According to DFT-PBEsol, Bi4I (C2/m) (r2SCAN structure, axes b < c < a) (remark: without dispersion, so weakly bound layers or chains may lie too far apart) has a Fermi velocity averaged over the Fermi surface of 4.79 ×10⁵ m/s.

At the LAK level, BaRhGe3 (I4mm) (r2SCAN structure) shows a Fermi velocity averaged over the Fermi surface of 6.58 ×10⁵ m/s.

At the r²SCAN + SOC level, orthorhombic Y3Ge4 (#63) (r2SCAN structure, axes a < b < c) shows a Fermi velocity averaged over the Fermi surface of 5.53 ×10⁵ m/s.

According to LAK, rhombohedral Nb2CS2 (#166) (r2SCAN structure) (remark: without dispersion, so weakly bound layers or chains may lie too far apart) has a Fermi velocity averaged over the Fermi surface of 5.93 ×10⁵ m/s.

According to DFT-r2SCAN, Zr5Sn3B (P63/mcm) (r2SCAN structure) has a Fermi velocity averaged over the Fermi surface of 3.52 ×10⁵ m/s.

At the LAK level, orthorhombic LaZn4 (#63) (r2SCAN structure, axes c < a < b) shows a Fermi velocity averaged over the Fermi surface of 5.50 ×10⁵ m/s.

According to LAK, D022 niobium trialuminide (r2SCAN structure) has a Fermi velocity averaged over the Fermi surface of 4.01 ×10⁵ m/s.

At the r²SCAN + SOC level, tetragonal thallium monotelluride (#140) (r2SCAN structure) (remark: without dispersion, so weakly bound layers or chains may lie too far apart) shows a Fermi velocity averaged over the Fermi surface of 4.88 ×10⁵ m/s.

At the DFT-PBEsol level, cubic YPd3S4 (#223) (r2SCAN structure) shows a Fermi velocity averaged over the Fermi surface of 3.51 ×10⁵ m/s.

According to DFT-r2SCAN, tetragonal Ca3Hg2 (#127) (r2SCAN structure) has a Fermi velocity averaged over the Fermi surface of 5.49 ×10⁵ m/s.

At the LAK level, HfRhSn (P-62c) (r2SCAN structure) shows a Fermi velocity averaged over the Fermi surface of 2.81 ×10⁵ m/s.

According to DFT-HSE06, hexagonal HfNiAl (#189) (r2SCAN structure) has a Fermi velocity averaged over the Fermi surface of 5.81 ×10⁵ m/s.

At the DFT-HSE06 level, YRh2Si (P63/mmc) (r2SCAN structure) shows a Fermi velocity averaged over the Fermi surface of 6.01 ×10⁵ m/s.

According to LAK, KZrS2 (R-3m) (r2SCAN structure) (remark: the lattice has imaginary phonons at 295 K in one or more functionals) has a Fermi velocity averaged over the Fermi surface of 5.25 ×10⁵ m/s.

According to DFT-r2SCAN, bcc sodium (r2SCAN structure) has a Fermi velocity averaged over the Fermi surface of 10.9 ×10⁵ m/s.

According to r²SCAN + SOC, tetragonal La2IrIn8 (#123) (r2SCAN structure) has a Fermi velocity averaged over the Fermi surface of 7.03 ×10⁵ m/s.

At the DFT-PBEsol level, orthorhombic tantalum nickel selenide (#63) (r2SCAN structure, axes a < b < c) (remark: without dispersion, so weakly bound layers or chains may lie too far apart) shows a Fermi velocity averaged over the Fermi surface of 2.96 ×10⁵ m/s.

At the DFT-PBEsol level, Ca5Au3 (I4/mcm) (r2SCAN structure) shows a Fermi velocity averaged over the Fermi surface of 4.15 ×10⁵ m/s.

According to DFT-HSE06, orthorhombic Rh8Zn5B4 (#65) (r2SCAN structure, axes c < a < b) has a Fermi velocity averaged over the Fermi surface of 7.19 ×10⁵ m/s.

According to r²SCAN + SOC, K2SrIn7 (Cmcm) (r2SCAN structure, axes a < b < c) has a Fermi velocity averaged over the Fermi surface of 5.51 ×10⁵ m/s.

At the r²SCAN + SOC level, MgZn2-type KAg2 (r2SCAN structure) shows a Fermi velocity averaged over the Fermi surface of 8.88 ×10⁵ m/s.

According to DFT-HSE06, V3CAs (Cmcm) (r2SCAN structure, axes a < c < b) has a Fermi velocity averaged over the Fermi surface of 4.04 ×10⁵ m/s.

At the DFT-r2SCAN level, CaCuIn2 (Cmcm) (r2SCAN structure, axes a < c < b) shows a Fermi velocity averaged over the Fermi surface of 8.26 ×10⁵ m/s.

At the DFT-r2SCAN level, Mo2As3 (C2/m) (r2SCAN structure, axes b < c < a) shows a Fermi velocity averaged over the Fermi surface of 3.12 ×10⁵ m/s.

At the DFT-PBEsol level, monoclinic Li4Ba3Sn8 (#12) (r2SCAN structure, axes b < c < a) shows a Fermi velocity averaged over the Fermi surface of 4.65 ×10⁵ m/s.

At the DFT-HSE06 level, hcp thallium metal (r2SCAN structure) shows a Fermi velocity averaged over the Fermi surface of 14.4 ×10⁵ m/s.

According to LAK, orthorhombic YPtSi (#62) (r2SCAN structure, axes b < a < c) has a Fermi velocity averaged over the Fermi surface of 5.96 ×10⁵ m/s.

At the LAK level, monoclinic cobalt monogermanide (r2SCAN structure, axes b < c < a) shows a Fermi velocity averaged over the Fermi surface of 4.93 ×10⁵ m/s.

At the DFT-PBEsol level, tetragonal LuNi4As2 (#136) (r2SCAN structure) shows a Fermi velocity averaged over the Fermi surface of 2.95 ×10⁵ m/s.

At the DFT-r2SCAN level, marcasite-type cobalt diarsenide (r2SCAN structure, axes c < a < b) shows a Fermi velocity averaged over the Fermi surface of 4.68 ×10⁵ m/s.

According to DFT-HSE06, La7Rh3 (P63mc) (r2SCAN structure) has a Fermi velocity averaged over the Fermi surface of 2.40 ×10⁵ m/s.

According to DFT-HSE06, CoBe12 (I4/mmm) (r2SCAN structure) has a Fermi velocity averaged over the Fermi surface of 6.83 ×10⁵ m/s.